Calculated properties

| Compound | Symmetry | Case | Theory | Remark | Result |
|---|---|---|---|---|---|
| tetragonal (P42/nmc) ZrO2 with Ag on 6.25% of the cation sites and compensating vacancies on 4.69% of the O sites | - | stress-free, one quasi-random Zr30Ag2O61 cell | r2SCAN+rVV10 | - | mean Bader charge of Ag 0.66 e; mean Bader charge of Zr 2.69 e; mean Bader charge of O -1.34 e |
| amorphous oxide with a metal composition of In:Ga:Zn = 2:1:1 | - | Zn atom (bonded to 4 O; 3.86 Å from the defect) at an O vacancy holding one H (charge +1; as H on metal; the missing O was bonded to 1 Ga and 2 Zn; nearest metals Ga at 1.9 Å, Zn at 2.0 Å, Zn at 2.8 Å, Zn at 3.0 Å and Zn at 3.3 Å) | r²SCAN | not checked against measurements; a learned potential made the glass; without the cell's charged background, about 0.2 eV higher per unit of positive charge; with the core hole its sign may differ | initial-state Zn 1s binding-energy shift (relative to its element's mean in the defect-free film) 0.06 eV; initial-state Zn 1s binding-energy shift (relative to the same atom without the defect) -0.10 eV |
| unimolecular gas-phase decomposition of LaBr₂(NH₂) to LaBr₂ + NH₂ | - | - | CCSD(T)//ωB97X-D3(BJ) | not checked against measurements | bond dissociation energy at 0 K 4.27 eV |
| antipolar orthorhombic Pbca HfO₂ | - | epitaxially strained to the (001) plane of the polar phase at +2% biaxial strain, in its own lowest-energy orientation | r2SCAN+rVV10 | not checked against measurements | shortest edge of the pseudocubic cell 4.916 Å; middle edge of the pseudocubic cell 5.119 Å; longest edge of the pseudocubic cell 5.336 Å |
| zb-GaN:Zn,Mo with Zn on 12.5% and Mo on 4.17% of cation sites | - | fully relaxed, single Ga₄₀Zn₆Mo₂N₄₈ SQS | HSE06 on r2SCAN+rVV10 geometries | not checked against measurements | highest filled level relative to the wurtzite phase's (aligned at the anions) 0.02 eV; lowest empty level relative to the wurtzite phase's (aligned at the anions) -0.11 eV |
| amorphous gallium-zinc oxide (2:1 Ga:Zn) | - | O atom (bonded to 3 Ga; 3.19 Å from the defect) at interstitial H (charge -1; as a hydroxyl; nearest metals Ga at 2.5 Å, Ga at 2.5 Å, Zn at 2.9 Å, Ga at 3.0 Å and Ga at 3.2 Å) | LAK on r2SCAN geometries | such values missed their lab check; a learned potential made the glass; metals trap two of the electrons, and in HSE06 such forms are almost never as stable as charge +1; includes a lasting rearrangement of the glass | quadrupole coupling C_Q of ¹⁷O 4.94 MHz |
| cross-layer V_Se–V_Se divacancy in free-standing monolayer 1T-HfSe₂ | - | - | dielectric-dependent range-separated hybrid r2SCAN | a further charge may be stable | most stable charge with Fermi level in mid gap 2 e; highest stable charge 2 e; lowest stable charge 0.00 e |
| monoclinic β-Ga₂O₃ (C2/m) with 1.67% of the O atoms replaced by H (9.5×10²⁰ cm⁻³) | - | periodically repeated neutral dopants, site with 3 Ga neighbors (1 tetrahedrally coordinated), r2SCAN lattice constants of the pristine host, site symmetry m, no SOC | TASK on r2SCAN geometries | not checked against measurements; another form is close in energy, and other methods may prefer it | dopant scattering potential for electrons (rms matrix element times cell volume, between states 0.67 Å⁻¹ apart and 1.19 eV from the band edge) 93 eV Å³ |
| 2×1-reconstructed Si(100) with both atoms of each dimer terminated by one H apiece | - | reaction BuPO3H2 → O2P(OH)Bu* + H* (by O-H scission, opening one of the surface's Si-Si bonds; BuPO3H2 = butylphosphonic acid), 1.18 nm² supercell | r2SCAN+rVV10 | not checked against measurements | reaction energy (from the separated reactants to the adsorbed products) -1.12 eV |
| α-AlF₃(011̄2) with one extra AlF₃ formula unit | - | ligand transfer F* + BCl3 → Cl* + BFCl2, which hands Cl to the added Al atom (originally bonded to 5 F; already with 2 Cl in place of as many F), 1.92 nm² surface cell | ωB97M-V//r2SCAN+rVV10 | not checked against measurements | adsorption energy before reaction (negative if bound) -1.11 eV |
| elementary step SiHOC(CH₃)(CHC(CH₃)(O))(ads) → acac(ads) + SiH(ads) on the Co(0001) surface | - | acac: acetylacetonate | r2SCAN+rVV10//rev-vdW-DF2 | the same calculation in rev-vdW-DF2 missed its lab check | activation barrier from the adsorbed reactant 0.93 eV |
| amorphous In-Ga-Zn oxide (In:Ga:Zn = 5:1:3) | - | nearest metal to an H on metal at an O vacancy holding one H (charge +1) | r2SCAN ΔSCF | not checked against measurements; a learned potential made the glass | scatter (1σ) of the core-level Ga 2p binding-energy shift (over 4 sites where that is Ga) 0.25 eV |
| beta-Si₃N₄ | - | phosphorus-for-silicon substitution, spin magnetic moments of 1 and 0 μB in charge states 0 and -1, respectively, metastable in charge state 0 | DD-r2SCAN | one charge is never the lowest (negative U); it has rearranged away from the named sites; such values missed their lab check | relaxation energy (charge 0, from the geometry of charge -1) 2.33 eV; relaxation energy (charge -1, from the geometry of charge 0) 2.77 eV |
| reaction TiBr4(g) + Si2Cl6(g) + 5 H2(g) → TiSi2(s) + 4 HBr(g) + 6 HCl(g) | - | - | ωB97M-V with measured sublimation enthalpies and rev-vdW-DF2's formation energy of the solid | this method missed its lab check | reaction enthalpy at 298 K 6.29 eV |
| copper-containing Σ = 13 (510)[001] symmetrical tilt boundary in body-centred cubic Mo | - | solute coverage 1.32 atoms/nm² | RPBE | the same calculation in r2SCAN missed its lab check | segregation energy from its most stable site in bulk Mo (negative if bound) (most stable site) -0.78 eV |
| InGaZnO₄ | P2/m | iron-for-gallium substitution, Ga and Zn ordered in rows, charge 0, spin 5/2, about Cs symmetry, nucleus: Fe with 5 O at 1.89 to 2.17 Å, part of the defect and with the most spin | HSE06 | transition-metal guests' couplings missed their lab check; the orbital term is left out, and may be large | principal ⁵⁷Fe hyperfine value (smallest in size) -19.5 MHz; principal ⁵⁷Fe hyperfine value (middle in size) -19.7 MHz; principal ⁵⁷Fe hyperfine value (largest in size) -19.9 MHz; core-polarization part of the isotropic ⁵⁷Fe hyperfine coupling -29.1 MHz |
| gaseous RhF | - | name: rhodium monofluoride | B2GP-PLYP-D3(BJ)//ωB97X-D3(BJ) | not checked against measurements | vertical ionization energy 9.28 eV; adiabatic ionization energy 9.16 eV; vertical electron affinity 1.15 eV |
| Cu(111) (clean surface) | - | bis(ethylcyclopentadienyl)ruthenium adsorbed on a full inhibitor layer of ethanol (bound by EtOH → C2H5O* + ½ H2; 4.7 per nm²), 1.48 nm² supercell | transition-state theory on r2SCAN+rVV10 | not checked against measurements; with estimated vibrations | log10 of the rate constant of molecular desorption in s⁻¹ (150 °C) 12.7 |
| gas-phase dissociative ionization e⁻ + SnH2(OMe2) → SnH2 + Me2O⁺ + 2 e⁻ | - | - | PBE0-D3(BJ)//ωB97X-D3(BJ) | not checked against measurements | thermochemical threshold energy at 0 K 10.21 eV |
| gas-phase Nb(CH₃)₃Cl₂···AlH₃ adduct formed prior to ligand exchange to NbH(CH₃)₃Cl and AlH₂Cl | - | in the singlet electronic state | PW6B95-D3(BJ)//ωB97X-D3(BJ) | not checked against measurements | enthalpy at 298 K relative to the separated reactants -75.5 kJ/mol |
| amorphous indium-gallium oxide (1:1 In:Ga) | - | O atom (bonded to 2 In and 2 Ga at 1.91 to 2.31 Å), defect-free quenched configuration #2 | LAK on r2SCAN geometries | such values missed their lab check; a learned potential made the glass; the sign means little, as η is near 1 | quadrupole coupling C_Q of ¹⁷O -2.44 MHz |
| gas-phase dissociation Mo(CO)5(PMe3)⁺ → Mo(CO)4(PMe3)⁺ + CO | - | - | ωB97M-V//ωB97X-D3(BJ) | not checked against measurements; far from the other functionals | dissociation energy at 0 K 1.47 eV |
| cubic Y2O3 | Ia-3 | Si on Y's site, in its lowest form at each charge | r²SCAN | not checked against measurements | transition level above valence band (+1/-1) 3.92 eV; pressure coefficient of the transition level's height above the valence band (+1/-1) 37 meV/GPa; pressure coefficient of the transition level's depth below the conduction band (+1/-1) -9 meV/GPa |
| amorphous indium-gallium oxide (3:1 In:Ga) | - | O atom (neighbours Ga at 1.84 Å (which has 4 O), In at 2.10 Å (6 O), In at 2.17 Å (6 O); 2.51 Å from the defect) at an O vacancy (charge 0; the missing O was bonded to 1 In and 2 Ga; nearest metals Ga at 1.5 Å, In at 1.9 Å, Ga at 2.4 Å, Ga at 2.7 Å and Ga at 3.5 Å), broadened by 1 eV, energy scale aligned to the experimental peak of ZnO | LAK with a full core hole on r2SCAN geometries | such values missed their lab check; a learned potential made the glass | peak energy of the O K-edge absorption (5th of 5 peaks) 546.9 eV |